Calculated properties

## AuGeAs₂ (C2/m), at 5 GPa
AM05 results
electronic density of states near the Fermi level (within about 0.2 eV): 0.332 states/eV per atom
mean Fermi velocity ⟨vF⟩: 9.269 10⁵ m/s

## Ta₂ZrWC₃ (R3m), on the lattice of Ta2NbWC3
OFR2 results
electronic density of states near the Fermi level (within about 0.2 eV): 0.427 states/eV per atom

## NbRuIrCo (Pmmm)
r²SCAN results
electronic density of states near the Fermi level (within about 0.2 eV): 0.788 states/eV per atom
mean Fermi velocity ⟨vF⟩: 4.219 10⁵ m/s

## RhPt (Pmmn)
WC results
electronic density of states near the Fermi level (within about 0.2 eV): 1.692 states/eV per atom
mean Fermi velocity ⟨vF⟩: 3.263 10⁵ m/s

## V4MoAl (P4/mmm), at 4 GPa
mTASK results
electronic density of states near the Fermi level (within about 0.2 eV): 0.699 states/eV per atom

## HgSnSe (Cmme), +1% biaxial strain in the (001) plane
LDA results
electronic density of states near the Fermi level (within about 0.2 eV): 0.128 states/eV per atom
E(ε) − E(0): 2.106 meV per atom
average in-plane stress (tensile positive): 1.324 GPa

## Ni2Co3Pd (P-6m2)
LDA+SOC results
electronic density of states near the Fermi level (within about 0.2 eV): 1.121 states/eV per atom
maximum spin magnetic moment on a single atom: 1.721 μB
magnitude of the largest atomic orbital magnetic moment: 0.079 μB

## MoFe₂GaN (P4/mmm)
GGA-PBEsol results
electronic density of states near the Fermi level (within about 0.2 eV): 0.566 states/eV per atom
spin polarization near the Fermi level: -36.23 %
G_Hill: 120.2 GPa
Hill-averaged Young's modulus: 306.3 GPa
elastic tensor component C11: 408.2 GPa
elastic tensor component C12: 136.9 GPa

## TiZrV2N4 (P3m1), on the lattice of TiNbV2N4
HSE results
electronic density of states near the Fermi level (within about 0.2 eV): 0.339 states/eV per atom

## BaRuAs (P4/nmm), -2% biaxial strain in the (001) plane
OFR2 results
electronic density of states near the Fermi level (within about 0.2 eV): 0.697 states/eV per atom
E(ε) − E(0): 8.463 meV per atom
average in-plane stress (tensile positive): -2.277 GPa

## Fe₂RuIn₃ (P4/mmm)
HSE results
electronic density of states near the Fermi level (within about 0.2 eV): 0.298 states/eV per atom
spin polarization near the Fermi level: -33.27 %
maximum spin magnetic moment on a single atom: 3.039 μB

## Nb2Ni (I4/mcm)
rMS-RPBEl results
electronic density of states near the Fermi level (within about 0.2 eV): 1.151 states/eV per atom

## Pd₃TeS₃Se₂ (P3m1)
HSE06+D3(BJ) results
electronic density of states near the Fermi level (within about 0.2 eV): 0.281 states/eV per atom

## CsCl-type RhIn (Pm-3m), -3% biaxial strain in the (001) plane
r²SCAN results
electronic density of states near the Fermi level (within about 0.2 eV): 0.307 states/eV per atom
mean Fermi velocity ⟨vF⟩: 7.312 10⁵ m/s
average in-plane stress (tensile positive): -1.387 GPa

## rock-salt TaC (Fm-3m), -1.5% uniaxial strain along [111]
r²SCAN results
electronic density of states near the Fermi level (within about 0.2 eV): 0.298 states/eV per atom
mean Fermi velocity ⟨vF⟩: 9.963 10⁵ m/s
E(ε) − E(0): 3.437 meV per atom
longitudinal stress in uniaxial tension (+) or compression (−): -6.788 GPa

## IrWO₅ (I4mm)
GGA-PBEsol results
remark: doubtful
electronic density of states near the Fermi level (within about 0.2 eV): 0.468 states/eV per atom
maximum spin magnetic moment on a single atom: 0.909 μB